MoBSe3 (P-3m1), temperature: 300 by r²SCAN+rVV10 -> maximum directional lattice thermal conductivity at 300 K from the Boltzmann transport equation with r2SCAN 66.15 W/mK, isotropic average of the lattice thermal conductivity tensor at 300 K without isotopic disorder (phonon Boltzmann equation, r2SCAN meta-GGA) 62.66 W/mK, 4-phonon to total scattering rate ratio for heat-carrying modes (phonon BTE, r2SCAN, 300 K) 2.7 %, mean free path above which phonons carry half of the heat at 300 K (Boltzmann transport, r²SCAN) 139.6 nm, κ_L along a at 300 K (BTE, r2SCAN) 66.15 W/mK, phonon thermal conductivity along b at 300 K from r²SCAN Boltzmann transport calculations 66.15 W/mK
NaCu3TiSe4 (No. 215), temperature: 300 by r2SCAN -> maximum directional lattice thermal conductivity at 300 K from the Boltzmann transport equation with r2SCAN 1.59 W/mK, isotropic average of the lattice thermal conductivity tensor at 300 K without isotopic disorder (phonon Boltzmann equation, r2SCAN meta-GGA) 1.60 W/mK, 4-phonon to total scattering rate ratio for heat-carrying modes (phonon BTE, r2SCAN, 300 K) 15.1 %, mean free path above which phonons carry half of the heat at 300 K (Boltzmann transport, r²SCAN) 12.0 nm, κ_L along a at 300 K (BTE, r2SCAN) 1.59 W/mK, phonon thermal conductivity along b at 300 K from r²SCAN Boltzmann transport calculations 1.59 W/mK
HfGeO4 (No. 141), temperature: 300 by r2SCAN -> maximum directional lattice thermal conductivity at 300 K from the Boltzmann transport equation with r2SCAN 14.35 W/mK, isotropic average of the lattice thermal conductivity tensor at 300 K without isotopic disorder (phonon Boltzmann equation, r2SCAN meta-GGA) 13.04 W/mK, 4-phonon to total scattering rate ratio for heat-carrying modes (phonon BTE, r2SCAN, 300 K) 4.2 %, mean free path above which phonons carry half of the heat at 300 K (Boltzmann transport, r²SCAN) 48.9 nm, κ_L along a at 300 K (BTE, r2SCAN) 12.24 W/mK, phonon thermal conductivity along b at 300 K from r²SCAN Boltzmann transport calculations 12.24 W/mK
MgSc2O4 (Fd-3m), temperature: 300, grain: 1000 by r2SCAN -> maximum directional lattice thermal conductivity at 300 K from the Boltzmann transport equation with r2SCAN 23.01 W/mK, isotropic average of the lattice thermal conductivity tensor at 300 K without isotopic disorder (phonon Boltzmann equation, r2SCAN meta-GGA) 23.29 W/mK, 4-phonon to total scattering rate ratio for heat-carrying modes (phonon BTE, r2SCAN, 300 K) 3.3 %, mean free path above which phonons carry half of the heat at 300 K (Boltzmann transport, r²SCAN) 114.3 nm, κ_L along a at 300 K (BTE, r2SCAN) 23.01 W/mK, phonon thermal conductivity along b at 300 K from r²SCAN Boltzmann transport calculations 23.01 W/mK
InGa2N3 (No. 36) by r²SCAN+rVV10 -> maximum directional lattice thermal conductivity at 300 K from the Boltzmann transport equation with r2SCAN 70.80 W/mK
MgSnSb2 (I-42d), temperature: 300 by r²SCAN+rVV10 -> maximum directional lattice thermal conductivity at 300 K from the Boltzmann transport equation with r2SCAN 8.03 W/mK, isotropic average of the lattice thermal conductivity tensor at 300 K without isotopic disorder (phonon Boltzmann equation, r2SCAN meta-GGA) 8.06 W/mK, 4-phonon to total scattering rate ratio for heat-carrying modes (phonon BTE, r2SCAN, 300 K) 18.8 %, mean free path above which phonons carry half of the heat at 300 K (Boltzmann transport, r²SCAN) 342.2 nm, κ_L along a at 300 K (BTE, r2SCAN) 7.90 W/mK, phonon thermal conductivity along b at 300 K from r²SCAN Boltzmann transport calculations 7.90 W/mK
ZrSiO4 (I41/amd), temperature: 300 by r2SCAN -> maximum directional lattice thermal conductivity at 300 K from the Boltzmann transport equation with r2SCAN 23.74 W/mK, isotropic average of the lattice thermal conductivity tensor at 300 K without isotopic disorder (phonon Boltzmann equation, r2SCAN meta-GGA) 21.42 W/mK, 4-phonon to total scattering rate ratio for heat-carrying modes (phonon BTE, r2SCAN, 300 K) 4.0 %, mean free path above which phonons carry half of the heat at 300 K (Boltzmann transport, r²SCAN) 52.5 nm, κ_L along a at 300 K (BTE, r2SCAN) 19.65 W/mK, phonon thermal conductivity along b at 300 K from r²SCAN Boltzmann transport calculations 19.65 W/mK; vs experimental value: thermal conductivity = 0.0401 W/(cm K) (zircon, single crystal, in the basal plane, 318.7 K, natural crystal with some impurity)
AlSiSe (R-3m), temperature: 300 by r²SCAN+rVV10 -> maximum directional lattice thermal conductivity at 300 K from the Boltzmann transport equation with r2SCAN 36.02 W/mK, isotropic average of the lattice thermal conductivity tensor at 300 K without isotopic disorder (phonon Boltzmann equation, r2SCAN meta-GGA) 27.30 W/mK, 4-phonon to total scattering rate ratio for heat-carrying modes (phonon BTE, r2SCAN, 300 K) 8.0 %, mean free path above which phonons carry half of the heat at 300 K (Boltzmann transport, r²SCAN) 83.0 nm, κ_L along a at 300 K (BTE, r2SCAN) 36.02 W/mK, phonon thermal conductivity along b at 300 K from r²SCAN Boltzmann transport calculations 36.02 W/mK